Calculated properties

Within rVV10, a neutral S-on-Pt antisite in HfTiPtS6 [P3m1] (36-atom cell, from the pure elements) is found to have a formation energy E_f of 2.27 eV.